Computed values

compound, case, functional, remark, result
Cl2 adsorbed on the clean In0.5Ga0.5As(110) surface, "intact molecule, surface coverage 0.69 nm^-2", r²SCAN+rVV10, "the alloy is an ordered stand-in; at best metastable, as a reacted form is lower in r2SCAN+rVV10", shortest Cl_ads–Ga_surf bond distance 2.36 Å; largest-magnitude change in Cl-Cl bond length on adsorption (signed) 0.326 Å
"Si2Cl6 adsorbed on fluorinated β-Ga2O3(010), with 2.9 terminal F and 8.7 bridging F per nm²", "coverage 0.73 per nm², intact", r²SCAN+rVV10, "the surface is metastable, as it has a lower form", shortest Cl_ads–Ga_surf bond distance 2.42 Å; shortest Si_ads–F_surf bond distance 1.76 Å; largest Δd(Si-Cl) on adsorption 0.197 Å; largest-magnitude change in Si-Si bond length on adsorption (signed) 0.025 Å